First-principles data

(101) surface of α-cristobalite SiO2 with 4.9 Q³ silanols/nm², band of the torsion of OH bonded to Si (mixed with the bend of OH bonded to In; one mode per cell) at the reacting site before the step In-O-H* + HfCl4 → In-O-HfCl3* + HCl (earlier: InMe3 binds at O-H and loses Me as CH4, then H2O replaces the grafted group's Me with OH, releasing CH4 (twice)), simulation cell of 1.6 nm² / r2SCAN+rVV10 (remark: less sure, as it couples to atoms that were held) / share of the named motion in the band 54 %